rev-vdW-DF2//r2SCAN+rVV10 run on hydroxylated rutile SnO2(110), with 4.7 terminal OH and 4.7 bridging OH per nm², after adsorbing 3.1 HF per nm², surface unit cell of 1.29 nm² (remark: sensitive to the slab's thickness) finished: vacuum level shift relative to the unmodified surface, referenced to the electrostatic potential deep in the slab = -0.09 eV
ωB97X-D3(BJ) run on gaseous Mo(CO)4(NH3)⁺, doublet, cation of: amminetetracarbonylmolybdenum finished: max. bond angle C-Mo-N = 172 degrees
HSE06 ΔSCF on r2SCAN+rVV10 geometries run on a-Al2O3 (7.2 F/nm²), surface Al atom (bonded to F and 3 O; 1.6 Å below the adsorbate-free surface's top heavy atom) beside intact adsorbed HBr, surface coverage 0.90 nm⁻² (remark: its lab check passed, but had no case like this; one small patch, and a learned potential made the glass; the surface is metastable, as it has a lower form; a bond of the surface opens) finished: Al 2p3/2 relative binding energy (substrate line set to zero) = -0.16 eV
DD-PBE0 run on N_O defect in amorphous In2O3, EF = EC, relative to ½N2 and ½O2, O site with In neighbors at 2.10, 2.18, 2.21 and 2.22 Å in the pristine host (remark: a learned potential made the glass; not checked against measurements, and a related check on crystals missed; one site in one model) finished: formation energy in charge state +1 = 4.79 eV, formation energy in charge state -1 = 4.06 eV
LAK on r2SCAN geometries run on melt-quenched amorphous InGaZnO4 (quench rate 3 K/ps), O atom (bonded to 2 In and 2 Zn; 2.94 Å from the defect) at interstitial H (charge -1; as a hydroxyl; nearest metals Ga at 2.4 Å, Zn at 2.5 Å, Zn at 2.6 Å, In at 2.7 Å and In at 2.8 Å) (remark: such values missed their lab check; a learned potential made the glass; metals trap two of the electrons, and in HSE06 such forms are almost never as stable as charge +1; includes a lasting rearrangement of the glass) finished: nuclear quadrupole coupling constant C_Q of ¹⁷O = -1.43 MHz
HSE06 on r2SCAN geometries run on amorphous In-Zn-O with In:Zn = 5:1, O atom (bonded to 3 In; 3.10 Å from the defect) at interstitial H (charge -1; as a hydroxyl; nearest metals In at 2.6 Å, In at 2.7 Å, In at 2.8 Å, In at 2.9 Å and In at 2.9 Å) (remark: such values missed their lab check; a learned potential made the glass; it may ionize in a larger cell; metals trap two of the electrons, and in HSE06 such forms are almost never as stable as charge +1; includes a lasting rearrangement of the glass) finished: nuclear quadrupole coupling constant C_Q of ¹⁷O = 4.19 MHz
harmonic transition-state theory on r2SCAN+rVV10//rev-vdW-DF2 run on surface reaction SiHBr_ads → SiBr_ads + H_ads on C54-type TiSi2(131) terminated by both Si and Ti atoms (axis convention a < b < c) (remark: the same calculation in rev-vdW-DF2 missed its lab check on barriers; further bonds break past the saddle) finished: log10 of the forward rate coefficient in s⁻¹ at 200 °C = 3.2, log10 of the forward rate coefficient in s⁻¹ at 300 °C = 5.1, log10 of the forward rate coefficient in s⁻¹ at 400 °C = 6.4
r2SCAN on r2SCAN+rVV10 geometries run on isolated slab with 8 metal-atom layers built from bulk P42/nmc HfO2 in the (112) orientation, Miller indices referred to a 3.6 × 3.6 × 5.2 Å cell, 3 H2O adsorbed per 36 Å² surface cell on each side (remark: not checked against measurements) finished: bulk energy of the parent phase with respect to monoclinic P21/c bulk = 147.5 meV per cation
transition-state theory on optB88-vdW//r2SCAN+rVV10 run on Cu2O(100) surface bearing 5.6 bridging OH groups per nm², representing the native oxide of copper, reaction O-H* + MoOF4 → O-MoF4(OH)*, surface cell area 1.43 nm², p = 10 Pa (remark: r2SCAN+rVV10 missed its lab check on sticking probabilities; an electron probably moves on adsorption; the product can fall back, so it assumes a further step that takes 1 s; with estimated vibrations) finished: log10 of the net turnover frequency in s⁻¹ at 150 °C, neglecting competing reactions = -2.2, log10 of the net turnover frequency in s⁻¹ at 250 °C, neglecting competing reactions = -1.8, log10 of the net turnover frequency in s⁻¹ at 350 °C, neglecting competing reactions = -2.9, log10 of the net turnover frequency in s⁻¹ at 450 °C, neglecting competing reactions = -4.3
transition-state theory on r2SCAN+rVV10 (no better than guessing on published processes) run on bare W(110) versus amorphous Si3N4 with 4.3 F and 4.3 NH per nm², initial uptake of tetrakis(dimethylamido)hafnium after the inhibitor (dimethylamino)trimethylsilane (100 Pa; a full layer wherever it stays), precursor at 10 Pa (remark: this method missed its lab check on sticking probabilities; first steps on ideal surfaces, not a film's selectivity; one patch of a glass that a learned potential made; the slab has a lower form; this approach missed its lab check on selectivity; uptake on W(110) may be too high) finished: log10 of the uptake rate on W(110) over that on fluorinated Si3N4 (150 °C) = -10.9, log10 of the uptake rate on W(110) over that on fluorinated Si3N4 (250 °C) = -9.0, log10 of the uptake rate on W(110) over that on fluorinated Si3N4 (350 °C) = -7.7
LDA on r2SCAN+rVV10 geometries run on 180° polarization domain wall on (31-40) in wurtzite-structure ZnO, kinked IDB*, kink spacing 3½ cells, migrating by kink motion, +1% biaxial strain perpendicular to the polar axis (remark: not checked against measurements) finished: domain wall energy density = 194.5 mJ/m², domain-wall motion barrier per unit wall area = 61.4 mJ/m²
r2SCAN meta-GGA run on GeSi3 in P-4m2, vanadium replacing Ge, chemically ordered alloy (remark: may be far off, from a poor partition) finished: Bader charge of the V atom in charge state 0 = 0.93 e, Bader charge of the V atom in charge state -1 = 0.94 e
optB88-vdW//r2SCAN+rVV10 run on amorphous SiO2 with 4.1 OH per nm², bis(ethylcyclopentadienyl)ruthenium adsorbed on a full inhibitor layer of butylphosphonic acid (bound by BuPO3H2 + OH* → PC4H10O3* + H2O; 3.4 per nm²), 1.45 nm² cell (remark: not checked against measurements; one patch of a glass that a learned potential made; the slab has a lower form) finished: energy change on adsorption of the intact molecule (negative if bound) = -1.16 eV
HSE06 hybrid DFT run on Si-alloyed polar Pca2₁ Hf0.5Zr0.5O2 with Si on 3.12% of cation sites, σ = 0, single SQS configuration, Zr16Hf15SiO64 (remark: not checked against measurements) finished: K_VRH = 210 GPa, shear modulus (Voigt–Reuss–Hill average) = 109 GPa
BEEF-vdW on rev-vdW-DF2 geometries run on pristine Cu(111), ordered monolayer of the thiol C11H24S (R-SH → RS* + ½ H2, R = undecyl), areal density 5.21 nm⁻², 2-molecule supercell (remark: not checked against measurements; without the metal adatoms that real thiolates bind) finished: ΔE_rxn per molecule (vs uncoated surface + gas, negative if favourable) = -1.23 eV
HSE06-D3(BJ)//r2SCAN+rVV10 run on bulk crystalline PdCl2 in Pnnm, etch reaction PdCl2(s) + TMEDA(g) → PdCl2(TMEDA)(g) (TMEDA = tetramethylethylenediamine) (remark: only r2SCAN+rVV10 has a lab check's verdict) finished: total reaction energy per atom removed = -0.23 eV
HSE06 hybrid DFT run on Sc2BC2 in I4/mmm, r2SCAN structure finished: areal ballistic conductance for transport normal to the (001) plane = 0.565 ×10¹⁵ S/m², areal ballistic conductance for transport normal to the (100) plane = 0.358 ×10¹⁵ S/m², areal ballistic conductance for transport normal to the (110) plane = 0.385 ×10¹⁵ S/m², areal ballistic conductance for transport normal to the (101) plane = 0.401 ×10¹⁵ S/m², areal ballistic conductance for transport normal to the (111) plane = 0.412 ×10¹⁵ S/m²
DFT-LDA run on 4-layer stack of H-MoTe2 in AbA CaC BcB CbC stacking, atomic planes listed from the bottom, A/B/C for anions and a/b/c for cations (remark: not checked against measurements) finished: average electrostatic potential at the atoms of layer 2 relative to those of layer 1 (layers numbered from the bottom) = 79.6 mV, average electrostatic potential at the atoms of layer 3 relative to those of layer 2 (layers numbered from the bottom) = 67.5 mV, average electrostatic potential at the atoms of layer 4 relative to those of layer 3 (layers numbered from the bottom) = -10.5 mV
ωB97M-V//ωB97X-D3(BJ) run on the gas-phase dissociative ionization e⁻ + WO2(OEt)2 → WO2(OEt)⁺ + OEt + 2 e⁻ (remark: not checked against measurements; a structure keeps a stray imaginary mode) finished: thermodynamic threshold energy at 0 K = 13.26 eV
r2SCAN ΔSCF on r2SCAN+rVV10 geometries run on gaseous bis(tert-butylamino)silane (SiH2(NHtBu)2), C atom (bonded to N and 3 C; one of 2 alike), isolated molecule finished: C 1s XPS binding energy on the vacuum scale with single-line experimental calibration = 291.38 eV, C 1s BE shift from C with 4 bonded H neighbors in CH4 vapor = 0.54 eV, initial-state term of ΔEB(C 1s) relative to C attached to 4 H in CH4 gas = 1.74 eV, C 1s final-state shift (screening part only) vs. C bonded to 4 H in CH4(g) = -1.20 eV
CCSD(T)//PBE0-D3(BJ) run on the gas-phase reaction TaCl4(acac) → TaCl4 + acac, acac: acetylacetonato (remark: not checked against measurements) finished: bond dissociation enthalpy at 298 K = 417.1 kJ mol⁻¹
CCSD(T)//ωB97X-D3(BJ) run on gaseous GaH2(NMe2), name: (dimethylamido)dihydridogallium (remark: not checked against measurements; the ion is at best metastable) finished: adiabatic electron affinity = -0.04 eV, anion vertical detachment energy = 0.69 eV
PBE0-D4//rev-vdW-DF2 run on sublimation 1/2 Zn2(C7H12NS2)4(s) → ZnC14H24N2S4(g) (C7H12NS2 has SMILES CC1CCN(C(=S)[S-])CC1), P-1 molecular crystal with 1 formula unit in the primitive unit cell (remark: the same calculation in rev-vdW-DF2 missed its lab check on differences between like compounds) finished: static-lattice sublimation energy = 164.0 kJ mol⁻¹, sublimation enthalpy at 298 K from the static energy with a −2RT correction = 159.0 kJ mol⁻¹
DD-RSH-CAM run on B3 AlAs, interstitial Cl atom (Cl_i) (remark: a lower state may be missing; this method missed its lab check) finished: most positive stable charge = 1 e, q_min (lowest stable charge state) = -1 e
r2SCAN+rVV10 run on bare W(110) surface, tetrakis(dimethylamido)hafnium adsorbed on a full inhibitor layer of pyridine (bound by pyridine → C5H4N* + ½ H2; 4.7 per nm²), less one molecule per cell,, 1.48 nm² surface unit cell finished: closest H···H contact between the adsorbed molecule and the inhibitor layer = 2.19 Å, elevation of the precursor's Hf above the highest non-hydrogen atom of the undisturbed layer = 2.6 Å, total Bader charge of the adsorbed molecule = 0.00 e
rev-vdW-DF2 run on Al(CH3)-covered Al/Co-terminated CoAl(110), 0.91 nm² surface supercell (remark: not checked against measurements; a forced packing, past saturation) finished: average formation energy per adsorbate at a coverage of 9.9 nm⁻², relative to bulk Al and gas-phase CH4 and H2 = -0.39 eV
r2SCAN meta-GGA run on ZnSe in F-43m, 30° Shockley partial dislocation, Burgers vector b = 1/6⟨112⟩, ξ = ⟨110⟩, glide on (111), lowest-energy core configuration among those tried, dipole supercell, d_core–core = 19 Å (remark: not checked against measurements) finished: θ_min at the Zn core = 94 degrees, θ_max at the Zn core = 125 degrees, minimum relative change in atomic Voronoi volume at the Zn core, relative to bulk = -2.3 %, max. ΔV/V_bulk of the atomic Voronoi cells at the Zn core = 14.5 %
r2SCAN+rVV10 run on Mo(110), with half a layer of O in threefold hollows (2×1), O atom (bonded to C, and to Mo of the surface) of intact adsorbed CO2, coverage 0.89 per nm² finished: r(O-C) = 1.26 Å, O–Mo bond length to the surface = 2.27 Å, perpendicular height above the outermost heavy atom of the adsorbate-free substrate = 1.1 Å
B2GP-PLYP-D3(BJ)//ωB97X-D3(BJ) run on Cd–Br bond cleavage on electron attachment to gas-phase CdBr giving Br⁻ and neutral Cd (remark: not checked against measurements) finished: thermodynamic threshold energy at 0 K = -1.79 eV
HSE06 on r2SCAN geometries run on amorphous Ga-Zn-O with Ga:Zn = 5:1, O atom (bonded to 3 Ga; 2.83 Å from the defect) at interstitial H (charge -1; as a hydroxyl; nearest metals Zn at 2.4 Å, Ga at 2.4 Å, Ga at 2.9 Å, Ga at 3.1 Å and Ga at 3.6 Å) (remark: such values missed their lab check; a learned potential made the glass; metals trap two of the electrons, and in HSE06 such forms are almost never as stable as charge +1; includes a lasting rearrangement of the glass) finished: nuclear quadrupole coupling constant C_Q of ¹⁷O = 6.01 MHz
RPBE//rev-vdW-DF2 run on reaction Ru(EtCp)(dmpd)* → Ru(CH3C(CH)CHC(CH2)CH3)(EtCp)* + H* on Ru(0001), dmpd: 2,4-dimethylpentadienyl (remark: an adsorbed state has a lower form, perhaps behind a barrier; the reactant is unbound in this method, so this means little) finished: energy barrier for the surface reaction from the adsorbed initial state = 1.07 eV
r2SCAN meta-GGA run on an extra Mo atom in amorphous Ga2O3, mean over cells' lowest sites (remark: not checked against measurements; a learned potential made the glass; charge or spin leaves the guest in some cells; a charge between them is left out, as it didn't stay on the guest) finished: (+3/0) CTL above the VBM = 2.34 eV